- FePtP (space group P-62m): DFT-PBE formation energy -0.2 eV per atom
- ScIn₂GaN₄ (space group P3m1): DFT (LDA) formation energy -0.8 eV per atom
- CuSbSe₂O₈ (space group Pm): MACE-MPA-0 (machine-learned potential) formation energy -0.8 eV per atom
- Sn₂W₂S₄Te₃Se, free-standing 2D crystal: MACE-MPA-0 (machine-learned potential) formation energy -0.2 eV per atom
- YAlO3 (space group R3m): TPSS formation energy -3.4 eV per atom; vs experimental value: YAlO3 (perovskite, Pnma): formation enthalpy -1813.4 kJ/mol (298 K)
- Cu3Ga2AlO6 (space group C2/m): DFT-PBE formation energy -1.6 eV per atom
- MnPd₂Sb (space group Pm3̄m): DFT-PBE formation energy -0.3 eV per atom
- Si3C2Ge (space group Cm): PET-MAD-S 1.6 (machine-learned potential) formation energy 0.1 eV per atom
- MgYGaSnN4 (space group Pm): DFT-PBE (remark: doubtful: it includes the strain energy of another functional's geometry) formation energy -0.5 eV per atom
- MgFeTe₂ (space group P4̄m2): DFT-PBEsol (remark: not the ground state) formation energy -0.1 eV per atom
- ScYAl2O6 (space group P-3m1): MACE-MPA-0 (machine-learned potential) formation energy -3.4 eV per atom
- MnPtNi₂ (space group Pmmm): DFT-PBE formation energy -0.1 eV per atom